Task: estimate the MACE-MPA-0 (machine-learned potential) result for InSb<sub>2</sub>Zn<sub>2</sub> (P-3m1, no. 164).
Answer: shear modulus (VRH average) 8.61 GPa, Hill Young's modulus E<sub>H</sub> 24.11 GPa, elastic constant C<sub>11</sub> 58.96 GPa, elastic constant C<sub>12</sub> 29.27 GPa, elastic constant C<sub>13</sub> 30.21 GPa and elastic constant C<sub>33</sub> 66.03 GPa

Task: estimate the PET-OMat-S (machine-learned potential) result for HfSe<sub>5</sub>Te<sub>3</sub>W<sub>3</sub> (P3m1, no. 156) (remark: doubtful: it includes the strain energy of another functional's geometry).
Answer: heat of formation -0.3 eV per atom

Q: What does HSE06 give for In<sub>2</sub>O<sub>12</sub>W<sub>3</sub> (Pbcn, no. 60) (+1.5% biaxial strain parallel to (001))?
A: The calculated lowest direct bandgap is 6.146 eV, the strain energy per atom is 1.962 meV per atom and the average in-plane stress (tensile positive) is 1.128 GPa.

Task: estimate the r2SCAN result for Ba4Hf3O10 (I4/mmm) (-2% uniaxial strain along [001]).
Answer: CBM effective mass 0.51 m_e

Q: What does BEEF-vdW give for W2MoNi (Fm-3m) (on the lattice of Ti2MoNi)?
A: The total magnetic moment per atom is 0.0 μ_B/atom.

Task: estimate the LDA result for AuK<sub>2</sub>Rb<sub>3</sub>Sb<sub>2</sub> (R-3m, no. 166) (remark: doubtful: it includes the strain energy of another functional's geometry).
Answer: heat of formation -0.5 eV per atom

Task: estimate the PBEsol result for V8CrMo3 (C2/m).
Answer: average nearest-neighbor distance at the 8-coordinate Mo site 2.603 angstrom

Task: estimate the r2SCAN result for ClF<sub>6</sub>K (R-3m, no. 166) (-0.8% biaxial strain parallel to (11-20)).
Answer: strain energy per atom 0.695 meV per atom and average in-plane stress (tensile positive) -0.368 GPa

Task: estimate the LDA result for FeCu2Ga (Fm-3m) (at 6 GPa).
Answer: calculated E<sub>g</sub> 0.0 eV

Q: What does HSE06 give for BaTiO3 (I4/m)?
A: The calculated E<sub>g</sub> is 3.9 eV.
In experiments on BaTiO3 (tetragonal, P4mm), the band gap is 3.2 eV (approximate).

Task: estimate the mTASK result for BaIrPtO6 (P312).
Answer: largest local spin magnetic moment μ<sub>spin</sub> 1.442 Bohr magnetons

Q: What does r2SCAN give for Cl<sub>6</sub>CuNiTl<sub>2</sub> (P-3m1, no. 164) (remark: doubtful)?
A: The spin polarisation in the vicinity of the Fermi level is -99.98 %.

Task: estimate the r2SCAN result for Ca8Pd (Fm-3m) (remark: doubtful).
Answer: electronic DOS in a window of about ±0.2 eV centered on the Fermi energy 0.862 states/eV per atom, ν<sub>H</sub> 0.279, v<sub>L</sub> (polycrystal) 4.126 km s⁻¹, isotropic aggregate V<sub>S</sub> 2.286 km s⁻¹ and Debye temperature Θ<sub>D</sub> from the average sound velocity 222.3 K

Task: estimate the r2SCAN result for AuCa<sub>2</sub>In<sub>4</sub>Li (Amm2, no. 38).
Answer: density 6.466 g cm⁻³, avg. NN distance r<sub>NN</sub> 2.901 angstrom, cell length a 7.554 angstrom, lattice parameter b 4.663 angstrom, unit-cell parameter c 10.84 angstrom and average nearest-neighbor distance at the 13-coordinate Ca site 3.408 angstrom

Task: estimate the PBEsol result for CaPdPO6 (P312) (-1.2% biaxial strain in the (0001) plane).
Answer: strain energy per atom 3.607 meV per atom and average in-plane stress (tensile positive) -4.238 GPa

Task: estimate the r2SCAN result for NbO<sub>11</sub>PbTaV<sub>2</sub> (R3m, no. 160) (-2% biaxial strain parallel to (0001)).
Answer: cell length a 5.455 angstrom, unit-cell parameter c 27.75 angstrom, density 5.286 g cm⁻³, avg. NN distance r<sub>NN</sub> 1.804 angstrom, shortest Ta nearest-neighbour distance 1.917 angstrom and d<sub>max</sub> from Ta to its first coordination shell 2.008 angstrom

Q: What does GLLB-SC give for ordered Ga<sub>0.75</sub>Al<sub>0.25</sub>N (P3m1, no. 156)?
A: The calculated E<sub>g</sub> is 3.7 eV.
As measured, Ga0.75Al0.25N (alloy, amorphous) has an optical gap of 4.1 eV (film, from transmission cutoff near 300 nm, UV-visible transmission).

Q: What does PBEsol give for Cu2MnGeS2Te2 (C2)?
A: The V/N is 22 Å³/atom.

Task: estimate the r2SCAN result for Co<sub>4</sub>Ta<sub>5</sub>W (P4/mmm, no. 123).
Answer: bulk modulus B 241 GPa

Task: estimate the rVV10 result for scheelite-type CaMoO<sub>4</sub>.
Answer: heat of formation -2.8 eV per atom
When CaMoO4 (I41/a) is measured, the formation enthalpy is -369.5 kcal/mol, or -2.671 eV/atom (298 K).

Task: estimate the PBEsol result for InSbZn (R3m, no. 160).
Answer: V/N 25 Å³/atom

Task: estimate the HSE06 result for WAlO4 (C2/m) (+1.2% biaxial strain in the (001) plane).
Answer: d<sub>max</sub> from Al to its first coordination shell 1.923 angstrom and strain perpendicular to the (001) plane -1.139 %

Q: What does DD-r²SCANH give for C<sub>2</sub>H<sub>8</sub>IN (C2/m, no. 12) (at 3 GPa)?
A: The calculated E<sub>g</sub> is 7.2 eV.

Task: estimate the r2SCAN result for Ge<sub>5</sub>Si<sub>7</sub> (Cm, no. 8).
Answer: V/N 17 Å³/atom